Calculated properties

Ca3LaAl8 (space group P3m1) was studied in DFT-r2SCAN, where its Re εr at 633 nm wavelength equals -5.3 and its ε2 at 633 nm equals 22.
Within DFT-r2SCAN, LaFeNi2 (space group P63/mmc) is found to have a Re εr at 633 nm wavelength of 5.4 and an ε2 at 633 nm of 23.
Within DFT-r2SCAN, Hf4AlC2P (space group P-6m2) is found to have a Re εr at 633 nm wavelength of 3.1 and an ε2 at 633 nm of 18.
Hf4Rh3Cu (space group I4/mmm) was studied in DFT-r2SCAN, where its Re εr at 633 nm wavelength equals -5.3 and its ε2 at 633 nm equals 9.8.
Within DFT-r2SCAN, monoclinic Y₆AsN₂S₂ (space group C2/m, No. 12) is found to have a Re εr at 633 nm wavelength of -0.28 and an ε2 at 633 nm of 7.3.
Within DFT-r2SCAN, tetragonal NbAuBi (space group I4/mmm, No. 139) is found to have a Re εr at 633 nm wavelength of 5.8 and an ε2 at 633 nm of 17.
tetragonal La₄CeN₅ (space group I4, No. 79) was studied in DFT-r2SCAN, where its Re εr at 633 nm wavelength equals 6.8 and its ε2 at 633 nm equals 3.2.
orthorhombic SrCoZn (space group Imma, No. 74) was studied in DFT-r2SCAN, where its Re εr at 633 nm wavelength equals -2.8 and its ε2 at 633 nm equals 18.
Within DFT-r2SCAN, cubic ordered Hf₀.₂₅Zr₀.₇₅P (space group Pm3̄m, No. 221) is found to have a Re εr at 633 nm wavelength of -0.79 and an ε2 at 633 nm of 6.8.
Within DFT-r2SCAN, Y2AgAu3Zn4 (space group P-4m2) is found to have a Re εr at 633 nm wavelength of -13 and an ε2 at 633 nm of 8.4.
La2Ni5B4 (space group C2/m) was studied in DFT-r2SCAN, where its Re εr at 633 nm wavelength equals 0.96 and its ε2 at 633 nm equals 18.
tetragonal Sr₂Cu₄GaSn₃ (space group P4̄m2, No. 115) was studied in DFT-r2SCAN, where its Re εr at 633 nm wavelength equals -8.6 and its ε2 at 633 nm equals 10.
ZrRh3Ga2 (space group P-3m1) was studied in DFT-r2SCAN, where its Re εr at 633 nm wavelength equals 7.7 and its ε2 at 633 nm equals 18.
CuScZrSe4 (space group Imma) was studied in DFT-r2SCAN, where its Re εr at 633 nm wavelength equals 13 and its ε2 at 633 nm equals 13.
Within DFT-r2SCAN, monoclinic La₂Ir₂Zn (space group C2/c, No. 15) is found to have a Re εr at 633 nm wavelength of 2.9 and an ε2 at 633 nm of 20.
Within DFT-r2SCAN, orthorhombic ordered Hf₀.₅Ti₀.₅Pt (space group Amm2, No. 38) is found to have a Re εr at 633 nm wavelength of -1.4 and an ε2 at 633 nm of 22.
monoclinic ScNb₅C₃ (space group C2/m, No. 12) was studied in DFT-r2SCAN, where its Re εr at 633 nm wavelength equals 4.2 and its ε2 at 633 nm equals 20.
Within DFT-r2SCAN, Y3IrSi3 (space group C2/m) is found to have a Re εr at 633 nm wavelength of 6.9 and an ε2 at 633 nm of 12.
Within DFT-r2SCAN, ScTa4C4 (space group I4/m) is found to have a Re εr at 633 nm wavelength of 1.8 and an ε2 at 633 nm of 18.
Within DFT-r2SCAN, Ba2PtZn3 (space group Fmmm) is found to have a Re εr at 633 nm wavelength of -9.5 and an ε2 at 633 nm of 10.
SrAgIn2 (space group R3m) was studied in DFT-r2SCAN, where its Re εr at 633 nm wavelength equals -5.2 and its ε2 at 633 nm equals 13.
La2MgRh3P4 (space group P-4m2) was studied in DFT-r2SCAN, where its Re εr at 633 nm wavelength equals 2.5 and its ε2 at 633 nm equals 11.
Within DFT-r2SCAN, Hf2TaAl (space group P4/mmm) is found to have a Re εr at 633 nm wavelength of 4.9 and an ε2 at 633 nm of 17.
trigonal Ba₉Pb₃N₂ (space group P3̄m1, No. 164) was studied in DFT-r2SCAN, where its Re εr at 633 nm wavelength equals 12 and its ε2 at 633 nm equals 17.
rhombohedral Sr₂IrAl₂ (space group R3̄m, No. 166) was studied in DFT-r2SCAN, where its Re εr at 633 nm wavelength equals -5.8 and its ε2 at 633 nm equals 8.6.
tetragonal VFeCo (space group I4mm, No. 107) was studied in DFT-r2SCAN, where its Re εr at 633 nm wavelength equals 6.8 and its ε2 at 633 nm equals 27.
Within DFT-r2SCAN, orthorhombic Ir₂Si (space group Pnma, No. 62) is found to have a Re εr at 633 nm wavelength of 6.8 and an ε2 at 633 nm of 25.
Within DFT-r2SCAN, rhombohedral Ca₂YCu₉ (space group R3̄m, No. 166) is found to have a Re εr at 633 nm wavelength of -8.6 and an ε2 at 633 nm of 10.
HfZrRu (space group I4mm) was studied in DFT-r2SCAN, where its Re εr at 633 nm wavelength equals 9.7 and its ε2 at 633 nm equals 21.
Within DFT-r2SCAN, Co2Pt2GeSi (space group P4mm) is found to have a Re εr at 633 nm wavelength of 7.8 and an ε2 at 633 nm of 19.
orthorhombic Cu₃Au₂Al (space group Cmmm, No. 65) was studied in DFT-r2SCAN, where its Re εr at 633 nm wavelength equals -15 and its ε2 at 633 nm equals 6.2.
cubic ZrRuRhAl (space group F4̄3m, No. 216) was studied in DFT-r2SCAN, where its Re εr at 633 nm wavelength equals 2.4 and its ε2 at 633 nm equals 23.